harmonic transition-state theory on optB88-vdW//rev-vdW-DF2 gives CH3CH2I(ads) → C2H5(ads) + I(ads) on Ru(0001) at an I precoverage of 4.9 nm⁻² (cell cross-section 1.02 nm^2) (remark: the same calculation in rev-vdW-DF2 missed its lab check on clean surfaces' barriers; any barrier to entering the layer is left out; further bonds break past the saddle) a log10(sr) at 300 °C, with sr the reactive sticking coefficient without blocking by the layer of -0.1.

harmonic transition-state theory on rev-vdW-DF2 predicts that breakdown of Ir(CH2CHCH2)3* into Ir(CH2CHCH2)2* and CH2CHCH2* on an Ir(211) surface carrying a preadsorbed H layer of 5.5 atoms per nm² (cell cross-section 1.82 nm^2) (remark: this method missed its lab check on clean surfaces' barriers; any barrier to entering the layer is left out; may be too fast, as any rise to the separated fragments isn't counted) has a log10(sr) at 300 °C, with sr the reactive sticking coefficient without blocking by the layer of 0.0.